First-principles data

Formula & Symmetry & Method & Lowest optical phonon at the zone centre (negative if imaginary) [cm⁻¹] \\
\hline
LiFeF4 & I-4 & DFT-PBEsol & 15.96 \\